formula  space group  method  color coordinate L*  CIE 1976 a* coordinate  color parameter b*  chroma C*
Y2IrSe  R-3m, rhombohedral  r2SCAN meta-GGA  71  -3  14  14
SrAu2Bi4  Cmmm  r2SCAN+rVV10  84  0.00  10  10
LuRuB4  Pbam, orthorhombic  r2SCAN meta-GGA  71  0.00  -2  2
Y4Ni3Ge  Pmm2  r2SCAN meta-GGA  80  -1  5  6
Sc2Zr3Rh2  C2/m, monoclinic  r2SCAN meta-GGA  79  -2  7  7
Ca2Cu4SnAs3  P-4m2, tetragonal  r2SCAN meta-GGA  67  3  -4  5
Sc2Rh3Pt3  Pmmm, orthorhombic  r2SCAN meta-GGA  76  10  -6  11
Ag4Au4Sn  I4/mmm, tetragonal  r2SCAN meta-GGA  89  0.00  11  11
SrCuSn4  P21/m  r2SCAN meta-GGA  87  0.00  1  1
YRuSn2  Cmcm  r2SCAN meta-GGA  74  -1  -2  2
Nb2NiZn3  P63/mmc, hexagonal  r2SCAN meta-GGA  79  0.00  4  4
TiNbMnRu  P4mm, tetragonal  r2SCAN meta-GGA  82  -2  1  2
Ni2CuGa  Pmmn, orthorhombic  r2SCAN meta-GGA  79  2  6  7
ScPd3Au4  Immm, orthorhombic  r2SCAN meta-GGA  80  -3  -1  4
Ni2TaAl  Fm-3m  r2SCAN meta-GGA  73  -6  4  7
SrCuAgAs2  P4/nmm, tetragonal  r2SCAN meta-GGA  64  -6  -9  11
Sc5MgAu6  Immm  r2SCAN meta-GGA  69  9  12  15
MgAg3  P63/mmc, hexagonal  r2SCAN meta-GGA  96  0.00  2  2
YRhPt2  P4/mmm  r2SCAN meta-GGA  75  2  -7  8
Ca3ScZn4  P4/mmm, tetragonal  r2SCAN meta-GGA  74  1  -3  4
V2RhAl2  I4/mmm, tetragonal  r2SCAN meta-GGA  76  -3  3  4
La3YS4  Cmmm  r2SCAN meta-GGA  69  19  20  28
Cr2ZnC  P63/mmc, hexagonal  r2SCAN meta-GGA  78  -2  3  3
BaPt2As2  C2/m  r2SCAN meta-GGA  71  1  -1  1